First-principles data

compound	symmetry	case	functional	remark	result
bare W(110) surface	-	ordered monolayer of the alcohol C4H10O (R-OH → RO* + ½ H2, R = butyl), 4.72 molecules per square nanometre, with 1 in the computational cell	optB88-vdW on rev-vdW-DF2 geometries	this kind of calculation missed its lab check; such changes were mostly too negative; noisy by about 0.05 eV	change in work function on coating -2.44 eV
nitrogen incorporated in place of oxygen in an amorphous In-Ga-O network (In-to-Ga ratio of 3 to 1)	-	O site originally coordinated by two Ga at 1.81 and 1.99 Å and one In at 2.10 Å	r2SCAN	a learned potential made the glass; not checked against measurements, and a related check on crystals missed; a single hole may be bound too weakly; one site in one model; includes a lasting rearrangement of the glass	transition level below conduction band (0/-1) 0.36 eV; transition level above valence band (0/-1) 0.95 eV
an isolated pair of neutral Xe and La atoms	-	lowest electronic state found, head-on collision, by centre-of-mass energy	scalar-relativistic ωB97M-V	not checked against measurements	distance of closest approach (at 1000 eV) 0.753 Å; distance of closest approach (at 3000 eV) 0.538 Å
bare Rh(111)	-	C atom (in C6H18N3Sn; bonded to 3 H and N; one of 6 alike) of reacted Sn(NMe2)4 (split into C6H18N3Sn (on Rh) and C2H6N (on Rh)), coverage 1.01 per nm²	r2SCAN on r2SCAN+rVV10 geometries	other products may be lower	Bader charge of C (ground state) 0.27 e; Bader charge of C (with the core hole, counting its charge) -0.80 e; adsorbate's gain of Bader electrons with the core hole (which overstates the charge transfer) 0.61; range of the initial-state C 1s shifts over the like atoms (highest less lowest) 0.29 eV
non-crystalline Al2O3 with 7.2 surface OH groups per square nanometer	-	reaction [C4H9O3P]H* + Hf(NMe2)4 → [C4H9O3P]Hf(NMe2)3* + HNMe2 (Hf(NMe2)4 = tetrakis(dimethylamido)hafnium) at a full inhibitor layer of butylphosphonic acid (bound by BuPO3H2 + OH* → PC4H10O3* + H2O; 5.4 per nm²), 1.11 nm² periodic slab model	optB88-vdW//r2SCAN+rVV10	not checked against measurements; one patch of a glass that a learned potential made; the reference layer relaxed to a lower form; the slab has a lower form; the top may be a constrained point on the way into the layer	transition-state energy (relative to the separated reactants) -0.03 eV
gaseous Te(CF3)2	-	-	PBE0-D3(BJ)	-	Te-C distance (centre to ligand) 2.179 Å; intrinsic atomic orbital charge on the central Te 0.30 e; Bader charge on the central Te 0.58 e
Ta-Ga compound Ta6Ga5	P63/mmc	at the r2SCAN equilibrium geometry	r2SCAN + spin-orbit coupling	-	mean Fermi velocity 3.21 ×10⁵ m/s
the gas-phase reaction AlH2Cl → AlH2 + Cl	-	-	CCSD(T)//PBE0-D3(BJ)	not checked against measurements	bond dissociation enthalpy at 298 K 497.7 kJ/mol